Ir₇BeBi₈O₃₂ [#1] by r²SCANh (remark: the magnetic order is undecided) -> magnetic moment 0.0 μB per atom
Nb₂S₃ [#11] by r²SCAN+rVV10 -> density 5.23 g cm⁻³, energy relative to competing phases 76 meV atom⁻¹, E_coh per atom 5.84 eV/atom, DOS(E_F) 0.48 per eV per atom; vs measured: Nb2S3 (phase not stated): density = 6 g/cm³ (x-ray)